Computed values

r2SCAN+D3(BJ) predicts that triclinic H4CdCN2OCl2 (space group P-1) has a unit cell dimension a of 3.755 Å, a b of 8.072 Å and a lattice parameter c of 9.697 Å.
DFT (r2SCAN) gives orthorhombic As13 C1 In16 P2 (space group Amm2) a unit cell dimension a of 8.467 Å, a b of 8.492 Å and a lattice parameter c of 24.19 Å.
DFT (r2SCAN) predicts that a P dopant on a S site in tetragonal Cu1 S4 Se4 Zr4 (space group I-4m2) (1 of 8 replaced) has a unit cell dimension a of 7.488 Å, a lattice parameter c of 10.58 Å, an avg. dopant–NN distance of 2.276 Å and a change in average atomic volume of 0.768 %.
DFT-PBEsol predicts that a (10-10) film of WRu5 (about 8 Å thick ({11-20} on the underlying hexagonal axes)) has a unit cell dimension a of 4.281 Å, a b of 4.709 Å, a mean nearest-neighbour (NN) spacing of 2.619 Å and an out-of-plane distance between the outermost atoms of 6.657 Å.
DFT (r2SCAN) gives a Ga dopant on an Au site (14-fold site) in monoclinic Au8 Ca1 Ni4 (space group C2/m) (1 of 16 replaced) a unit cell dimension a of 10.34 Å, a b of 9.033 Å, a lattice parameter c of 5.228 Å, a mean dopant–neighbour distance over the 14 closest atoms of 2.954 Å and a change in average atomic volume of -0.351 %.
DFT (r2SCAN) gives monoclinic Hg1 Mg1 Te5 Zn3 (space group Cm) a unit cell dimension a of 7.678 Å, a b of 4.433 Å and a lattice parameter c of 18.36 Å.
DFT (r2SCAN) gives monoclinic As2 B5 N3 (space group Cm) a unit cell dimension a of 9.544 Å, a b of 2.905 Å, a lattice parameter c of 7.157 Å and a ∠(a, c) of the conventional cell of 119.2 °.
DFT (r2SCAN) predicts that orthorhombic Ag3 Ga2 Sc2 (space group Cmmm) has a unit cell dimension a of 4.108 Å, a b of 18.98 Å, a lattice parameter c of 3.263 Å, a crystal density of 7.219 g/cm^3, a mean nearest-neighbour (NN) spacing of 2.704 Å and a smallest interatomic separation of 2.500 Å.
DFT-PBEsol predicts that orthorhombic Au4 Ba2 Ga3 Sb1 (space group C222) has a unit cell dimension a of 6.640 Å, a b of 6.670 Å and a lattice parameter c of 10.44 Å.
DFT (r2SCAN) gives a Sn dopant on a Zn site in tetragonal Cu2 Ge1 Te4 Zn1 (space group I-42m) (1 of 4 replaced) a unit cell dimension a of 6.102 Å, a lattice parameter c of 12.04 Å, a mean dopant–neighbour distance over the 4 closest atoms of 2.931 Å and a change in average atomic volume of 2.923 %.
DFT-PBEsol gives a Ge dopant on a Sb site (site 1 of 2) in cubic Co1 Mn1 Sb1 (space group Fm-3m) (1 of 8 replaced) a unit cell dimension a of 11.31 Å, a mean dopant–neighbour distance over the 10 closest atoms of 2.661 Å and a change in average atomic volume of -1.819 %.
DFT (r2SCAN) predicts that a P dopant on an As site in cubic As1 Cu3 Se4 (space group P-43m) (1 of 8 replaced) has a unit cell dimension a of 5.546 Å, a mean dopant–neighbour distance over the 4 closest atoms of 2.327 Å and a change in average atomic volume of -0.540 %.
DFT (r2SCAN) predicts that In2Al3As4Sb (space group I-4m2) has a unit cell dimension a of 4.203 Å and a lattice parameter c of 29.74 Å.
DFT-PBEsol predicts that tetragonal Cr1 F6 Li2 (space group P42/mnm) has a unit cell dimension a of 4.582 Å and a lattice parameter c of 8.843 Å.
DFT (r2SCAN) predicts that a Fe dopant on a Ni site (next to 8 Ni and 5 Si) in orthorhombic Ir1 Ni3 Si2 (space group Pmc21) (1 of 12 replaced) has a unit cell dimension a of 3.648 Å, a b of 6.912 Å, a lattice parameter c of 5.532 Å, a mean dopant–neighbour distance over the 13 closest atoms of 2.647 Å and a change in average atomic volume of 0.581 %.
hybrid DFT (HSE06) predicts that a S dopant on an O site (site 2 of 4) in monoclinic Ba2 Mn1 O3 (space group C2/c) (1 of 12 replaced) (remark: not the ground state) has a unit cell dimension a of 6.106 Å, a b of 11.68 Å, a lattice parameter c of 12.80 Å, an avg. dopant–NN distance of 2.398 Å and a change in average atomic volume of 5.453 %.
r2SCAN+rVV10 gives O substituting for S (site 4 of 5) in Mo2Re2S5Te3 (space group Pm) (1 in 10) a unit cell dimension a of 5.611 Å, a b of 3.227 Å, a lattice parameter c of 13.44 Å, a mean dopant–neighbour distance over the 3 closest atoms of 2.075 Å and a change in average atomic volume of -1.568 %.
DFT (r2SCAN) gives a Mn dopant on a Ni site in cubic Cu1 Ni1 Zn1 Zr1 (space group F-43m) (1 of 8 replaced) a unit cell dimension a of 6.135 Å, a mean dopant–neighbour distance over the 8 closest atoms of 2.727 Å and a change in average atomic volume of 1.193 %.
DFT (r2SCAN) gives a Zn dopant on a W site in orthorhombic Hf1 Si1 W1 (space group Pnma) (1 of 8 replaced) a unit cell dimension a of 6.853 Å, a b of 3.545 Å, a lattice parameter c of 8.112 Å, a mean dopant–neighbour distance over the 6 closest atoms of 2.644 Å and a change in average atomic volume of -0.099 %.
DFT (r2SCAN) gives rhombohedral Cd1 O2 Zn1 (space group R3m) a unit cell dimension a of 3.362 Å and a lattice parameter c of 34.04 Å.
DFT (r2SCAN) predicts that monoclinic C1 Si7 (space group Cm) has a unit cell dimension a of 13.64 Å, a b of 3.630 Å and a lattice parameter c of 12.61 Å.
DFT (r2SCAN) gives triclinic Al1 Ga1 Hg1 S3 Se1 (space group P1) a unit cell dimension a of 5.622 Å, a b of 5.678 Å and a lattice parameter c of 6.479 Å.
hybrid DFT (HSE06) predicts that rhombohedral Ir1 O12 Y6 (space group R-3) has a unit cell dimension a of 9.733 Å and a lattice parameter c of 9.308 Å.
hybrid DFT (HSE06) predicts that Fr2NiH4 (space group I4/mmm) has a unit cell dimension a of 6.367 Å, a lattice parameter c of 8.506 Å, a crystal density of 4.901 g/cm^3, a mean nearest-neighbour (NN) spacing of 2.007 Å and a ⟨dNN⟩ for H of 1.539 Å.